Slack's formula on r2SCAN's elastic constants predicts that ZrSiO4 [I41/amd] has a lattice thermal conductivity at 300 K by Slack's formula of 15.5 W/(m K). Experimentally, it has a thermal conductivity of 5.02 W/(m K) (zircon, ceramic, 298 K). Slack's formula on r2SCAN+U's elastic constants gives the thallium copper oxide TlCuO [P21/c] a lattice thermal conductivity at 300 K by Slack's formula of 0.1 W/(m K). Slack's formula on r2SCAN+U's elastic constants gives Co1 Li1 O4 Si1 [P4122] a lattice thermal conductivity at 300 K by Slack's formula of 13.6 W/(m K). Slack's formula on r2SCAN's elastic constants gives Ba1 Ca1 F6 La2 O2 [P4mm] a lattice thermal conductivity at 300 K by Slack's formula of 3.6 W/(m K). Slack's formula on r2SCAN's elastic constants predicts that 2H delafossite copper aluminum dioxide has a lattice thermal conductivity at 300 K by Slack's formula of 13.4 W/(m K). When CuAlO2 (delafossite, R-3m) is measured, the thermal conductivity is 3.5 W/(m K) (298 K, bulk material). Slack's formula on r2SCAN+rVV10's elastic constants predicts that intermetallic Cs3AlBi2 [P21/c] has a lattice thermal conductivity at 300 K by Slack's formula of 0.2 W/(m K). Slack's formula on r2SCAN+U+rVV10's elastic constants predicts that Br1 Cl8 Na1 Ti2 [P21/m] has a lattice thermal conductivity at 300 K by Slack's formula of 0.5 W/(m K). Slack's formula on r2SCAN's elastic constants predicts that YAl3O6 [C2/m] has a lattice thermal conductivity at 300 K by Slack's formula of 27.7 W/(m K). Slack's formula on r2SCAN's elastic constants predicts that Ge1 Mg1 O6 Te1 [P42nm] has a lattice thermal conductivity at 300 K by Slack's formula of 16.7 W/(m K). Slack's formula on r2SCAN+rVV10's elastic constants gives Be2 Po1 Te1 [P-4m2] a lattice thermal conductivity at 300 K by Slack's formula of 13.4 W/(m K). Slack's formula on r2SCAN's elastic constants gives P2O5 (phosphoric anhydride) [C2/c] a lattice thermal conductivity at 300 K by Slack's formula of 18.5 W/(m K). Slack's formula on r2SCAN+rVV10's elastic constants gives As1 Mo2 Te4 [P-3m1] a lattice thermal conductivity at 300 K by Slack's formula of 3.3 W/(m K). Slack's formula on r2SCAN's elastic constants gives Be2VBO6 [C2] a lattice thermal conductivity at 300 K by Slack's formula of 19.0 W/(m K). Slack's formula on r2SCAN+U's elastic constants predicts that BaFe2O4 (barium monoferrite) [P21] has a lattice thermal conductivity at 300 K by Slack's formula of 1.2 W/(m K). Slack's formula on r2SCAN's elastic constants gives Bi1 K1 Ni2 Sb2 Zr2 [P3m1] a lattice thermal conductivity at 300 K by Slack's formula of 5.2 W/(m K). Slack's formula on r2SCAN's elastic constants gives O2 Si7 Y2 [R-3m] a lattice thermal conductivity at 300 K by Slack's formula of 10.6 W/(m K).